Within MACE-MPA-0 (machine-learned potential), monoclinic AlGa₅N₆ [Cm] is found to have a volume of 11.5 Å³ per atom.
Within SevenNet-0 (machine-learned potential), MgZnSe2 [P3m1] is found to have a shear modulus (Hill average) of 19.06 GPa, a Young's modulus (Hill average) of 50.71 GPa, an elastic constant C11 of 75.29 GPa, an elastic constant C12 of 39.15 GPa, an elastic constant C13 of 32.82 GPa and an elastic constant C33 of 88.60 GPa.